First-principles data

According to DFT-PBE, Ti4HfRuC2N4 in C2 (remark: doubtful: it includes the strain energy of another functional's geometry) has an excess enthalpy over a mechanical mixture of Imm2 Ti2HfCN2 and Imm2 Ti2RuCN2 of 41.10 meV/atom.